DFT results

r2SCAN+rVV10 predicts that an AlN (10-10)/Cu (100) stack (remark: an idealized interface; this method failed its lab check) has a frozen-ion inverse interfacial capacitance of -1.7 m²/F and an added EOT (electronic response only) of -0.6 Å.
r2SCAN with hybrid band edges gives amorphous Ba0.6Ga0.4O1.2 on 4H-SiC (remark: a learned potential made the glass; this method failed a lab check: barrier for electrons) a conduction band offset (insulator relative to the semiconductor) of -0.088 eV.
r2SCAN+rVV10 gives Pmmn Cu3Al(100) on I41/amd YPO4(110) (remark: this method failed a lab check: work of separation) a W_sep of 0.63 J m⁻².
r2SCAN+rVV10 predicts that the Ge (110)/AlGaAs2 (100) [zincblende (110)] heterointerface (remark: not checked against measurements) has a valence band offset Ev(film) − Ev(substrate) of 0.91 eV and a conduction band offset Ec(film) − Ec(substrate) of -0.10 eV.
r2SCAN+rVV10 with HSE06 band edges predicts that Fm-3m LuN(100) on P63/m AcBr3(11-20) has a valence band offset Ev(film) − Ev(substrate) of 4.04 eV and a conduction band offset Ec(film) − Ec(substrate) of 0.17 eV.
r2SCAN+rVV10 with HSE06 band edges predicts that I4/mmm Sr4P2O(001) on P21/m HfSe3(001) has a valence band offset Ev(film) − Ev(substrate) of 0.17 eV and a conduction band offset Ec(film) − Ec(substrate) of 1.24 eV.
HSE06 predicts that Cl as an interstitial at the interface of PtSi(110) on Si0.5Ge0.5(111) (1.25×10¹⁴ per cm²) (remark: the Fermi level reaches a band edge; a lone dopant may differ; an idealized interface; the same calculation in r2SCAN failed its lab check) has an electron Schottky barrier height of 0.87 eV and a ΦBp of 0.05 eV.
r2SCAN with HSE06 band edges predicts that a crystalline Nb gate electrode on a-HfO2 (remark: a learned potential made the glass; doubtful) has a barrier height ΦBp of 4.244 eV.
a dielectric-dependent hybrid+SOC predicts that the β-Al1.25In0.25Ga0.5O3/β-(AlxGa1−x)2O3 (x = 0.25) heterojunction (substrate: β-Al0.5Ga1.5O3(001)) (remark: this method failed a lab check: barrier for holes) has a valence band offset Ev(first layer) − Ev(second layer) of -0.177 eV.
r2SCAN+rVV10 predicts that monazite-structured LaPO4 (010) with a Ni (111) overlayer (remark: this method failed a lab check: a work of adhesion's change between two substrates) has a W_sep of 0.79 J m⁻², an effective work of adhesion min(W_sep, 2γ_metal) of 0.79 J m⁻² and a wetting angle of 133 degrees.
r2SCAN+rVV10 with HSE06 band edges gives PdSb2 (100) on top of MgF2 (100) (remark: this method failed a lab check: a barrier's change between two metals on one substrate) a barrier height ΦBn of 3.30 eV and a barrier height ΦBp of 6.34 eV.
r2SCAN+rVV10 gives R-3m RbHoO2(0001) on Fm-3m PbS(100) a W_sep of 0.26 J m⁻², a shortest nearest-neighbor distance across the interface of 3.72 Å and an interfacial dipole of -1.78 eV.